Calculated properties

At the WC level, CdCl2-type nickel dichloride in #166 shows a maximum spin magnetic moment on a single atom of 1.457 μ_B. As measured, NiCl2 (R-3m) has an ordered moment of 2.11 μB (CdCl2 type, for Ni).

According to DFT-PBEsol, the tetragonal ordered Hf0.5Ti0.5N (110) surface in #123 (film 6.6 angstroms in thickness) has a density of states N(E) averaged over approximately EF ± 0.2 eV of 0.417 states/eV per atom.

At the DFT-PBEsol level, Sc substituting for Ta in TiNb2TaC4 in P2/m (1 in 4) shows a density of states N(E) averaged over approximately EF ± 0.4 eV of 0.317 states/eV per atom.

At the PBEsol+D3(BJ) level, a neutral In vacancy (next to 1 P and 3 Sb) in In2GaP2Sb in P3m1 (24-atom cell) shows a maximum spin magnetic moment on a single atom of 0.076 μ_B.

At the DFT-PBE level, the (110) surface of Ge in Ia-3 (7.4 Å film, hydrogen-capped) shows a calculated min. direct gap of 0.564 eV.

At the MACE-MPA-0 (machine-learned potential) level, the (100) surface of LaNi2SnSi in I4mm (6.4 Å film) shows a surface energy per unit area of 1.1 J/m².

According to DFT-PBEsol, a neutral Mo-site vacancy (site 2 of 3) in tetragonal Mo5W in #123 (24 atoms per supercell) has a density of states N(E) averaged over approximately EF ± 0.4 eV of 0.687 states/eV per atom.

At the DFT-PBE level, orthorhombic titanium monosilicide in #65 (remark: doubtful: it includes the strain energy of another functional's geometry) shows a heat of formation of -0.5 eV/atom. In the lab, TiSi (Pnma) shows a formation enthalpy of -39.2 kcal/mol, or -0.85 eV/atom (298 K).